Calculated properties

[DD-RSH-CAM] carbon in Fd-3m, no. 227, K_i (remark: the carriers may be the host's own; a lower state may be missing; not converged with the cell's size; this method missed its lab check on levels): ZPL for capture of a valence-band hole (initial charge state 0) = 2.89 eV, relaxation energy E_rel (hole capture, initial charge 0) = 0.17 eV, mean energy of the phonons coupled to hole capture by a centre of charge 0 = 93 meV, Huang–Rhys factor S (lower bound, hole capture, q = 0) = 1.9, classical energy barrier for hole capture by multiphonon emission at charge 0 = 10.72 eV, vertical emission energy for radiative hole capture by the 0 state = 2.72 eV
[DD-RSH-CAM] zinc-blende gallium arsenide, Ta_i (remark: a lower state may be missing; this method missed its lab check on levels): ZPL for capture of a valence-band hole (initial charge state +1) = 0.92 eV, relaxation energy E_rel (hole capture, initial charge +1) = 0.21 eV, mean energy of the phonons coupled to hole capture by a centre of charge +1 = 24 meV, Huang–Rhys factor S (lower bound, hole capture, q = +1) = 8.8, classical energy barrier for hole capture by multiphonon emission at charge +1 = 0.61 eV, vertical emission energy for radiative hole capture by the +1 state = 0.71 eV
[HSE06] 2H-MoS2 in P63/mmc, Pb on Mo's site: ZPL for capture of a valence-band hole (initial charge state -2) = 0.98 eV, relaxation energy E_rel (hole capture, initial charge -2) = 0.04 eV, vertical emission energy for radiative hole capture by the -2 state = 0.93 eV, luminescence band width at 300 K for capture of a hole by the defect with charge -2 = 0.11 eV
[r²SCAN with HSE06 band edges] ordered Sc0.125Al0.875N in Cm, no. 8, Ru_i, ordered alloy (remark: a lower state may be missing; an unsure finite-size correction): ZPL for capture of a valence-band hole (initial charge state +1) = 3.14 eV, relaxation energy E_rel (hole capture, initial charge +1) = 1.31 eV, luminescence band width at 300 K for capture of a hole by the defect with charge +1 = 0.69 eV
[r²SCAN with HSE06 band edges] ordered In0.125Al0.875N in Cm, no. 8, Nb_In, ordered alloy: ZPL for capture of a valence-band hole (initial charge state +1) = 2.94 eV, relaxation energy E_rel (hole capture, initial charge +1) = 0.73 eV, mean energy of the phonons coupled to hole capture by a centre of charge +1 = 89 meV, Huang–Rhys factor S (lower bound, hole capture, q = +1) = 8.3, classical energy barrier for hole capture by multiphonon emission at charge +1 = 1.66 eV, luminescence band width at 300 K for capture of a hole by the defect with charge +1 = 0.62 eV
[r²SCAN with HSE06 band edges] α-quartz germanium dioxide in P3_121, no. 152, Ti_i (remark: a lower state may be missing; an unsure finite-size correction): E_ZPL (electron capture, initial charge +4) = 3.79 eV, structural relaxation energy after a defect of charge +4 captures an electron = 0.85 eV, mean phonon energy Eph for capture of an electron by the +4 charge state = 69 meV, S (Huang–Rhys, lower bound) for e⁻ capture at q = +4 = 12.3, classical barrier for nonradiative electron capture in the +4 charge state = 2.52 eV, PL band width W(300 K) for electron capture by the +4 state = 0.61 eV
[r²SCAN with HSE06 band edges] HfO2 in Pca21, Au on Hf's site: E_ZPL (electron capture, initial charge -1) = 3.10 eV, structural relaxation energy after a defect of charge -1 captures an electron = 1.17 eV, mean phonon energy Eph for capture of an electron by the -1 charge state = 70 meV, S (Huang–Rhys, lower bound) for e⁻ capture at q = -1 = 16.7, classical barrier for nonradiative electron capture in the -1 charge state = 0.80 eV, PL band width W(300 K) for electron capture by the -1 state = 0.72 eV
[HSE06] wurtzite beryllium oxide, P_i (remark: a lower state may be missing; this method missed its lab check on levels): E_ZPL (electron capture, initial charge +1) = 5.30 eV, structural relaxation energy after a defect of charge +1 captures an electron = 3.92 eV, mean phonon energy Eph for capture of an electron by the +1 charge state = 60 meV, S (Huang–Rhys, lower bound) for e⁻ capture at q = +1 = 65.5, classical barrier for nonradiative electron capture in the +1 charge state = 0.12 eV, luminescence peak if a centre of charge +1 captures an electron radiatively = 1.38 eV
[DD-RSH-CAM] CuAu-ordered GaAlAs2 in P-4m2, interstitial Ti, an ordered alloy (remark: a lower state may be missing; a less sure level; this method missed its lab check on levels): E_ZPL (electron capture, initial charge +2) = 1.18 eV, structural relaxation energy after a defect of charge +2 captures an electron = 0.16 eV, mean phonon energy Eph for capture of an electron by the +2 charge state = 29 meV, S (Huang–Rhys, lower bound) for e⁻ capture at q = +2 = 5.4, classical barrier for nonradiative electron capture in the +2 charge state = 1.68 eV, luminescence peak if a centre of charge +2 captures an electron radiatively = 1.02 eV
[HSE06] cuprous oxide in Pn-3m, no. 224, C_O: E_ZPL (electron capture, initial charge 0) = 1.16 eV, structural relaxation energy after a defect of charge 0 captures an electron = 0.11 eV, mean phonon energy Eph for capture of an electron by the 0 charge state = 34 meV, classical barrier for nonradiative electron capture in the 0 charge state = 2.61 eV, luminescence peak if a centre of charge 0 captures an electron radiatively = 1.06 eV, PL band width W(300 K) for electron capture by the 0 state = 0.19 eV
[DD-RSH-CAM] tetragonal zirconia, Mn_i (remark: a lower state may be missing; this method missed its lab check on levels): E_ZPL (electron capture, initial charge +3) = 3.44 eV, structural relaxation energy after a defect of charge +3 captures an electron = 1.99 eV, mean phonon energy Eph for capture of an electron by the +3 charge state = 69 meV, classical barrier for nonradiative electron capture in the +3 charge state = 0.26 eV, luminescence peak if a centre of charge +3 captures an electron radiatively = 1.45 eV, PL band width W(300 K) for electron capture by the +3 state = 0.94 eV
[r²SCAN with HSE06 band edges] α-Al2O3 in R-3c, interstitial N (remark: a lower state may be missing): E_ZPL (electron capture, initial charge 0) = 4.16 eV, structural relaxation energy after a defect of charge 0 captures an electron = 1.84 eV, mean phonon energy Eph for capture of an electron by the 0 charge state = 85 meV, S (Huang–Rhys, lower bound) for e⁻ capture at q = 0 = 21.6, classical barrier for nonradiative electron capture in the 0 charge state = 0.73 eV, PL band width W(300 K) for electron capture by the 0 state = 0.97 eV